HfZrO4 (Pc), Ga on Hf's site, polar orthorhombic phase, Hf and Zr in alternate (001) planes, charge -2, spin 1/2, about C1 symmetry by DD-PBE0 on HSE06 geometries (remark: this charge is never the stable one) => N↑ − N↓ summed over all Ga atoms 0.48 electrons, N↑ − N↓ summed over all Hf atoms 0.04 electrons, N↑ − N↓ summed over all O atoms 0.39 electrons, N↑ − N↓ summed over all Zr atoms 0.09 electrons
monoclinic InGaZnO₄ (IGZO) (P2/m, monoclinic), Zn-Zn pair (Zn_Ga–Zn_Ga), Ga and Zn ordered in rows, charge 0, spin 1, about C2h symmetry by PBEsol on HSE06 geometries (remark: a mean over unlike nuclei or directions; not a gapped ground state in this method) => N↑ − N↓ summed over all Ga atoms 0.00 electrons, N↑ − N↓ summed over all In atoms 0.00 electrons, N↑ − N↓ summed over all O atoms 1.77 electrons, N↑ − N↓ summed over all Zn atoms 0.23 electrons